Calculations on a Sb monomer on Mo(100) with PBEsol yield an energy change for site exchange with a surface atom of 1.102 eV.
Calculations on a Fe monomer on Rh(110) with PBEsol yield an energy change for site exchange with a surface atom of 0.138 eV.